DFT results

When GaAuPAs (11$\bar{2}$0) [R3m] (7.8-Å-thick slab) is calculated with r²SCAN (remark: doubtful: it includes the strain energy of another functional's geometry), the surface energy is 0.5 J/m2.
We ran RPBE on trigonal barium disilicide (11$\bar{2}$0) [P$\bar{3}$m1] (12.2-Å-thick slab) (remark: doubtful: it includes the strain energy of another functional's geometry) and found that its surface energy is 0.3 J/m2.
We ran PBE on Ca$_{2}$SrPBi (1 1 0) [P4/mmm] (12.3-Å-thick slab) and found that its surface energy is 0.4 J/m2.
We ran PBE on chalcopyrite zinc germanium phosphide (1 1 0) [I$\bar{4}$2d] (5.8-Å-thick slab) and found that its surface energy is 0.8 J/m2.
When c-boron phosphide (1 1 0) (4.8-Å-thick slab) is calculated with LAK (remark: doubtful: it includes the strain energy of another functional's geometry), the surface energy is 2.1 J/m2.
We ran r2SCAN+rVV10 on the (10$\bar{1}$0) face of nickeline (nickel arsenide) (15.6-Å-thick slab) (remark: doubtful: it includes the strain energy of another functional's geometry) and found that its surface energy is 1.2 J/m2.
We ran PET-MAD-S 1.6 (machine-learned potential) on C54-titanium disilicide (0 1 0) (6.2-Å-thick slab) and found that its surface energy is 2.0 J/m2.
When Al$_{3}$Cu (0 1 0) [C2/m] (4.2-Å-thick slab) is calculated with EAM (force field), the surface energy is 1.3 J/m2.
When the (11-20) surface of Ga2PBi [R3m] (4.2 Å film) is calculated with AM05 (remark: doubtful: it includes the strain energy of another functional's geometry), the surface energy is 0.3 J/m2.
We ran rev-vdW-DF2 on TiHfN$_{2}$ (0 1 0) [Pmmn] (8.8-Å-thick slab) and found that its surface energy is 1.8 J/m2.
We ran PBEsol on Al$_{5}$PAs$_{4}$ (1 0 0) [Imm2] (6.0-Å-thick slab) and found that its surface energy is 0.9 J/m2.
We ran PBE on Ni$_{2}$GeSi (0 1 0) [P2$_{1}$/m] (8.5-Å-thick slab) (remark: doubtful: it includes the strain energy of another functional's geometry) and found that its surface energy is 1.6 J/m2.
When the (0 1 0) face of sodium selenate (Na$_{2}$SeO$_{4}$) [Fddd] (10.4-Å-thick slab) is calculated with r²SCAN, the surface energy is 0.4 J/m2.
We ran SevenNet-l3i5 (machine-learned potential) on VNbO$_{5}$ (0 1 0) [Cm] (7.5-Å-thick slab) and found that its surface energy is 0.4 J/m2.
We ran r²SCAN on AgTi$_{2}$ (1 1 0) [I4/mmm] (8.1-Å-thick slab) and found that its surface energy is 2.0 J/m2.
We ran PBE on α-molybdenum disilicide (0 0 1) [I4/mmm] (7.8-Å-thick slab) (remark: doubtful: it includes the strain energy of another functional's geometry) and found that its surface energy is 2.3 J/m2.
We ran PBE on Ta$_{3}$CN$_{2}$ (0 1 0) [Ama2] (9.0-Å-thick slab) (remark: doubtful: it includes the strain energy of another functional's geometry) and found that its surface energy is 3.5 J/m2.
When AlGa$_{4}$P$_{5}$ (1 0 0) [I$\bar{4}$] (17.4-Å-thick slab) is calculated with PBEsol (remark: doubtful: it includes the strain energy of another functional's geometry), the surface energy is 1.3 J/m2.
When Al$_{2}$GaAsSb$_{2}$ (11$\bar{2}$0) [P3m1] (8.6-Å-thick slab) is calculated with LAK (remark: doubtful: it includes the strain energy of another functional's geometry), the surface energy is 0.6 J/m2.
We ran PBE on the (110) surface of PbSn4Te5 [I4/mmm] (6.4 Å film) and found that its surface energy is 0.1 J/m2.
We ran PBE on NiPtGeSi (1 0 0) [Pmn2$_{1}$] (7.0-Å-thick slab) (remark: doubtful: it includes the strain energy of another functional's geometry) and found that its surface energy is 1.4 J/m2.
We ran BKS (force field) on the (100) surface of alpha-cristobalite SiO2 [P43212] (5.0 Å film) and found that its surface energy is 1.9 J/m2. Experimentally, SiO2 (amorphous) has a mean surface energy of 0.27 J/m² (surface enthalpy).
We ran PBEsol+D3(BJ) on the (110) surface of AuAlGa [F-43m] (8.5 Å film) (remark: doubtful: it includes the strain energy of another functional's geometry) and found that its surface energy is 1.6 J/m2.
When NbZrC$_{2}$ (11$\bar{2}$0) [R$\bar{3}$m] (6.4-Å-thick slab) is calculated with SevenNet-0 (machine-learned potential), the surface energy is 2.9 J/m2.
We ran PBEsol on rhombohedral aluminum carbide (11$\bar{2}$0) (6.7-Å-thick slab) (remark: doubtful: it includes the strain energy of another functional's geometry) and found that its surface energy is 1.9 J/m2.
When the (001) surface of InTe [Fm-3m] (6.3 Å film) is calculated with PBE, the surface energy is 0.1 J/m2.
We ran EAM (force field) on the (110) surface of CoCuAl2 [Cmme] (4.2 Å film) and found that its surface energy is 1.3 J/m2.
When MoWN$_{2}$ (1 0 0) [Pnnm] (9.8-Å-thick slab) is calculated with PBE+rVV10L (remark: doubtful: it includes the strain energy of another functional's geometry), the surface energy is 2.5 J/m2.
We ran EAM (force field) on AlCuCo (1 1 0) [F$\bar{4}$3m] (7.7-Å-thick slab) and found that its surface energy is 0.5 J/m2.
We ran RPBE on alpha-lead fluoride (0 1 0) (5.8-Å-thick slab) (remark: doubtful: it includes the strain energy of another functional's geometry) and found that its surface energy is 0.2 J/m2.
We ran PET-MAD-S 1.6 (machine-learned potential) on zinc blende mercury sulfide (1 1 0) (12.5-Å-thick slab) and found that its surface energy is 0.2 J/m2.
We ran SevenNet-l3i5 (machine-learned potential) on wurtzite aluminum phosphide (11$\bar{2}$0) [P6$_{3}$mc] (11.7-Å-thick slab) and found that its surface energy is 0.8 J/m2.